Calculated properties

Compound, Symmetry, Functional, Formation energy [eV/atom]
triclinic AsNbO4, P-1, r²SCAN, -2.2